Computed values

transition-state theory with Eckart tunneling on ωB97M-V//ωB97X-D3(BJ) run on VCl4 + SiH2Cl2 → VHCl3 + SiHCl3 (gas-phase ligand exchange) (remark: not checked against measurements) finished: log₁₀ of the rate coefficient in cm³ molecule⁻¹ s⁻¹ at 100 °C in the high-pressure limit = -28.7, log₁₀ of the rate coefficient in cm³ molecule⁻¹ s⁻¹ at 200 °C in the high-pressure limit = -25.7, log₁₀ of the rate coefficient in cm³ molecule⁻¹ s⁻¹ at 300 °C in the high-pressure limit = -23.7, log₁₀ of the rate coefficient in cm³ molecule⁻¹ s⁻¹ at 400 °C in the high-pressure limit = -22.3
transition-state theory with Eckart tunneling on PW6B95-D3(BJ)//ωB97X-D3(BJ) run on the gas-phase ligand exchange Mo(CH2CHCH2)Cp(CO)2 + GeH4 → MoHCp(CO)2 + GeH3CH2CHCH2 (remark: not checked against measurements) finished: log₁₀ of the rate coefficient in cm³ molecule⁻¹ s⁻¹ at 100 °C in the high-pressure limit = -36.4, log₁₀ of the rate coefficient in cm³ molecule⁻¹ s⁻¹ at 200 °C in the high-pressure limit = -31.5, log₁₀ of the rate coefficient in cm³ molecule⁻¹ s⁻¹ at 300 °C in the high-pressure limit = -28.3, log₁₀ of the rate coefficient in cm³ molecule⁻¹ s⁻¹ at 400 °C in the high-pressure limit = -26.1